Simulation summary

Within r2SCAN, a Ga atom (bonded to 4 O; 2.50 Å from the defect) at interstitial H (charge +1; as a hydroxyl; nearest metals Ga at 2.4 Å, Ga at 2.5 Å, Ga at 2.5 Å, Ga at 2.7 Å and In at 3.2 Å) in amorphous In-Ga-Zn-O (In:Ga:Zn = 1:3:2) (remark: such values missed their lab check; a learned potential made the glass) is found to have a ⁷¹Ga quadrupole coupling constant (C_Q) of -27.7 MHz and a quadrupole asymmetry parameter η of 0.35.

Within r2SCAN, a Ga atom (bonded to 4 O; 3.63 Å from the defect) at an O vacancy holding two H (charge 0; as two H on metals; the missing O was bonded to 3 Zn; nearest metals Zn at 1.6 Å, Zn at 2.1 Å, Zn at 2.3 Å, Zn at 3.1 Å and In at 3.7 Å) in non-crystalline InGaZnO₄ formed by cooling at 270 kelvin per picosecond (remark: such values missed their lab check; a learned potential made the glass; the sign means little, as η is near 1) is found to have a ⁷¹Ga quadrupole coupling constant (C_Q) of 13.0 MHz and a quadrupole asymmetry parameter η of 0.94.

A Ga atom (bonded to 4 O at 1.83 to 1.91 Å) in amorphous In-Ga-Zn-O (In:Ga:Zn = 1:1:4) (melt-quench model no. 2, without defects) was studied in LAK on r2SCAN geometries (remark: such values missed their lab check; a learned potential made the glass), where its ⁷¹Ga quadrupole coupling constant (C_Q) equals -9.4 MHz.

A Ga atom (bonded to 4 O; 3.64 Å from the defect) at an O vacancy (charge +2; the missing O was bonded to 2 In and 1 Zn; nearest metals Zn at 2.0 Å, In at 2.3 Å, In at 2.6 Å, Ga at 3.2 Å and Zn at 3.3 Å) in amorphous In-Ga-Zn-O (In:Ga:Zn = 3:1:2) was studied in HSE06 on r2SCAN geometries (remark: such values missed their lab check; a learned potential made the glass), where its ⁷¹Ga quadrupole coupling constant (C_Q) equals -12.9 MHz.

A Ga atom (bonded to 5 O at 1.87 to 2.06 Å) in amorphous-phase Ga₂O₃ (melt-quench model no. 1, without defects) was studied in r2SCAN (remark: such values missed their lab check; a learned potential made the glass), where its ⁷¹Ga quadrupole coupling constant (C_Q) equals -11.0 MHz and its quadrupole asymmetry parameter η equals 0.83.

A Ga atom (bonded to 5 O; to 4 O without the defect; 1.94 Å from the defect) at an O vacancy (charge +2; the missing O was bonded to 1 In and 2 Ga; nearest metals In at 1.8 Å, Ga at 1.9 Å, Ga at 2.2 Å, Ga at 3.5 Å and Zn at 3.7 Å) in amorphous In-Ga-Zn-O (In:Ga:Zn = 1:2:1) was studied in HSE06 on r2SCAN geometries (remark: such values missed their lab check; a learned potential made the glass; includes a lasting rearrangement of the glass), where its ⁷¹Ga quadrupole coupling constant (C_Q) equals 20.3 MHz.

A Ga atom (bonded to 3 O and 1 H; to 4 O without the defect; 1.42 Å from the defect) at an O vacancy holding one H (charge -1; as H on metal; the missing O was bonded to 1 In, 1 Ga and 1 Zn; nearest metals Ga at 1.4 Å, In at 1.8 Å, Zn at 2.2 Å, In at 3.2 Å and Zn at 3.3 Å) in amorphous In-Ga-Zn-O (In:Ga:Zn = 4:2:3) was studied in LAK on r2SCAN geometries (remark: such values missed their lab check; a learned potential made the glass; it may ionize in a larger cell; metals trap two of the electrons, and in HSE06 such forms are almost never as stable as charge +1), where its ⁷¹Ga quadrupole coupling constant (C_Q) equals -14.6 MHz.

A Ga atom (bonded to 5 O at 1.83 to 2.07 Å) in amorphous Ga-Zn oxide (Ga:Zn = 5:1) (defect-free, quenched sample 1) was studied in r2SCAN (remark: such values missed their lab check; a learned potential made the glass), where its ⁷¹Ga quadrupole coupling constant (C_Q) equals -24.4 MHz and its quadrupole asymmetry parameter η equals 0.50.

Within LAK on r2SCAN geometries, a Ga atom (bonded to 4 O; 3.74 Å from the defect) at an O vacancy holding one H (charge -1; as H on metal; the missing O was bonded to 3 In and 1 Ga; nearest metals Ga at 1.3 Å, In at 1.7 Å, In at 2.6 Å, In at 2.6 Å and In at 3.7 Å) in In-Ga-O in the amorphous phase (In:Ga at. ratio 3:1) (remark: such values missed their lab check; a learned potential made the glass; metals trap two of the electrons, and in HSE06 such forms are almost never as stable as charge +1) is found to have a ⁷¹Ga quadrupole coupling constant (C_Q) of 21.5 MHz.

A Ga atom (with a share of the trapped electrons; neighbours O at 1.85, 1.89 and 1.92 Å; nearest metal In at 2.69 Å; 1.4 Å from the defect) at an O vacancy (charge 0; the missing O was bonded to 3 In and 1 Ga; nearest metals Ga at 1.4 Å, In at 1.8 Å, In at 2.3 Å, In at 2.9 Å and Ga at 3.7 Å) in amorphous In-Ga-Zn-O (In:Ga:Zn = 3:2:1) was studied in HSE06 on r2SCAN geometries (remark: such values missed their lab check; a learned potential made the glass; the structure isn't a minimum in HSE06), where its ⁷¹Ga quadrupole coupling constant (C_Q) equals -15.5 MHz and its quadrupole asymmetry parameter η equals 0.41.

A Ga atom (bonded to 4 O; 3.15 Å from the defect) at an O vacancy holding one H (charge -1; as H on metal; the missing O was bonded to 1 In and 2 Zn; nearest metals Zn at 1.8 Å, In at 2.1 Å, Zn at 2.8 Å, Zn at 2.8 Å and Zn at 3.0 Å) in amorphous In-Ga-Zn oxide (In:Ga:Zn = 1:3:6) was studied in HSE06 on r2SCAN geometries (remark: such values missed their lab check; a learned potential made the glass; it may ionize in a larger cell; metals trap two of the electrons, and in HSE06 such forms are almost never as stable as charge +1), where its ⁷¹Ga quadrupole coupling constant (C_Q) equals -9.0 MHz.

Within r2SCAN with semicore states, a Ga atom (bonded to 4 O at 1.81 to 1.90 Å) in amorphous In-Ga-Zn-O (In:Ga:Zn = 1:1:2) (melt-quench model no. 2, without defects) (remark: such values missed their lab check; a learned potential made the glass) is found to have a ⁷¹Ga quadrupole coupling constant (C_Q) of -25.4 MHz.